Simulation summary

Task: estimate the r2SCAN+rVV10 result for Na2LaO6I [R-3].
Answer: formation energy -1.88 eV per atom